Computed values

We ran r²SCAN (CP2K, on a learned potential's structure, mesh ang: 28, transmission mesh ang: 130) on the Ru (21-30) grain boundary (structure 2) with S at interstitial site 1 and O at interstitial site 3 and found that its specific grain boundary resistance is 1.363 fΩ m². When a Σ5 (100) twist grain boundary in Cu with vacancies at both the loose site and the tight site is calculated with LDA (SIESTA, on a learned potential's structure, basis: double-ζ polarised, transmission mesh ang: 130), the specific grain boundary resistance is 0.227 fΩ m². When a 2-fold supercell of the Cu Σ27(115) boundary doped interstitially with C at site 1 is calculated with r²SCAN (CP2K, on a learned potential's structure, mesh ang: 28, transmission mesh ang: 130), the specific grain boundary resistance is 0.393 fΩ m². When the Cu Σ13(510) GB (structure 2) with one O interstitial at site 2 is calculated with r²SCAN (CP2K, on a learned potential's structure, mesh ang: 28, transmission mesh ang: 130), the specific grain boundary resistance is 0.579 fΩ m². When a (10-13) grain boundary in Ru with C in hole 1 is calculated with r²SCAN (our DFT code, on a learned potential's structure), the specific grain boundary resistance is 0.387 fΩ m². When a (10-14) grain boundary in Ru with O at interstitial sites 1 and 2 is calculated with LDA (CP2K, on a learned potential's structure), the specific grain boundary resistance is 0.94 fΩ m². When a Σ17(410) copper grain boundary with sulfur replacing the host atom at the roomy site is calculated with r²SCAN (CP2K, on a learned potential's structure), the specific grain boundary resistance is 0.752 fΩ m². We ran r²SCAN (CP2K, on a learned potential's structure, mesh ang: 28, transmission mesh ang: 130) on the O-doped Σ13(510) Mo grain boundary (interstitial positions 1 and 3 both occupied) and found that its specific grain boundary resistance is 1.403 fΩ m². We ran r²SCAN (our DFT code, on a learned potential's structure) on a Σ27(552) grain boundary in Mo, second form, with C in hole 2 and C for its roomy atom and found that its specific grain boundary resistance is 1.066 fΩ m². When a Ru (10-14) grain boundary with O at interstitial site 1, substitutional C at the loose site and substitutional S at the tight site is calculated with r²SCAN (CP2K, on a learned potential's structure), the specific grain boundary resistance is 0.942 fΩ m².